Calculated properties

Q: What does r²SCAN, against HSE06's band edges give for interstitial H in BaNb2O4 (Cmm2)?
A: The formation energy of interstitial H⁺ at the valence-band top is 1.65 eV.

Task: estimate the r²SCAN, against HSE06's band edges result for interstitial H in YZnAsO (R-3m).
Answer: formation energy of interstitial H⁺ at the valence-band top 1.70 eV

Q: What does r²SCAN+rVV10, against HSE06's band edges give for interstitial H (Hᵢ) in trigonal Hg3 S16 W8 (#164)?
A: The formation energy of interstitial H⁺ at the valence-band top is 0.15 eV.

Task: estimate the the study of a defect (r²SCAN, against HSE06's band edges) result for interstitial H in RbK2Tl2In2I7 (R-3m).
Answer: formation energy of interstitial H⁺ at the valence-band top 0.44 eV and defect's formation energy in mid-gap, under the growth that favours it 1.90 eV

Q: What does r²SCAN+rVV10, against HSE06's band edges give for interstitial H (Hᵢ) in orthorhombic Pd1 S1 Si1 (#29)?
A: The formation energy of interstitial H⁺ at the valence-band top is 0.78 eV.

Task: estimate the r²SCAN+rVV10, against HSE06's band edges result for interstitial H (Hᵢ) in monoclinic Nb1 S2 Se2 (#12).
Answer: formation energy of interstitial H⁺ at the valence-band top 0.15 eV

Task: estimate the r²SCAN, against HSE06's band edges result for interstitial H (Hᵢ) in tetragonal Ag5 Cs1 Se3 (#136).
Answer: formation energy of interstitial H⁺ at the valence-band top 0.54 eV

Q: What does r²SCAN+rVV10, against HSE06's band edges give for interstitial H (Hᵢ) in tetragonal Ag2 Ge1 Mg1 Te4 (#121)?
A: The formation energy of interstitial H⁺ at the valence-band top is 1.20 eV.

Task: estimate the the study of a defect (r²SCAN+rVV10, against HSE06's band edges) result for interstitial H (Hᵢ) in orthorhombic B1 Cu1 S2 (#29).
Answer: formation energy of interstitial H⁺ at the valence-band top 1.14 eV and defect's formation energy in mid-gap, under the growth that favours it 1.67 eV

Task: estimate the r²SCAN+rVV10, against HSE06's band edges result for interstitial H (Hᵢ) in trigonal Ag2 Ba1 Se4 Si1 (#152).
Answer: formation energy of interstitial H⁺ at the valence-band top 0.85 eV

Task: estimate the r²SCAN, against HSE06's band edges result for interstitial H in CaPbMg14Te16 (Pmm2).
Answer: formation energy of interstitial H⁺ at the valence-band top 1.31 eV

Q: What does r²SCAN+rVV10, against HSE06's band edges give for interstitial H (Hᵢ) in hexagonal Mo4 Re1 S12 Ta1 (#174)?
A: The formation energy of interstitial H⁺ at the valence-band top is 1.16 eV.